Formula	Space group	System	Theory	Remark	Result
HfSr2GeO6	Fm-3m, No. 225	-	HSE06@PBE	-	calculated energy gap 6.5 eV
PbInPtNa (110) surface	F-43m, No. 216	film 4.9 angstroms in thickness	DFT (PBEsol)	-	avg. NN distance rNN 2.819 Å; film thickness (nucleus to nucleus) 3.899 Å; separation of the closest pair of atoms 2.634 Å
H2MnO2	C2/m, No. 12	neutral vacant H site (Vac_H), calculated in a cell of 30 atoms	DFT (LDA)	-	total spin magnetic moment of the cell 1 μ_B; max. atomic spin moment ms 4.795 μ_B
Al2BiScO6	R3, No. 146	neutral vacant Bi site (Vac_Bi), pure-element reservoirs, 40-atom supercell	DFT (PBEsol)	-	energy of formation 5.2 eV
WSi2	-	(110) film, about 11 Å thick, with Ta for the outermost W	DFT (PBEsol)	-	vacuum work function 3.9 eV
B20 manganese monosilicide (001) surface	-	film 9.0 angstroms in thickness	DFT (LDA)	doubtful: it includes the strain energy of another functional's geometry	surface energy σ 2.6 J m⁻²
Fe2TeSe	R-3m, No. 166	-	DFT (PBEsol)	doubtful	lattice parameter along the a axis 3.644 Å; cell parameter along the c axis 16.44 Å; ρ_calc 8.385 g/cc; avg. NN distance rNN 2.414 Å; separation of the closest pair of atoms 2.286 Å
In5P3As2	R3m, No. 160	-	DFT (PBEsol)	without LO-TO splitting	highest-frequency Γ mode without LO–TO splitting 321 cm⁻¹